- bixbyite In2O3 (space group Ia-3), N on O's site: r2SCAN meta-GGA (remark: this charge state isn't settled) Bader charge of the N atom (defect charge +5) 0.48 e
- Dy2O3 (space group Ia-3), N on O's site: r2SCAN meta-GGA Bader charge of the N atom (defect charge +4) 0.08 e
- clean GaSb(110), reaction N (adatom) + Sb (top layer) → N (top layer) + Sb (adatom) (incorporation of an adatom), 1.58 nm² cell: r2SCAN+rVV10 (remark: includes a rearrangement of the surface) Bader charge of the N atom (in the top layer) -1.54 e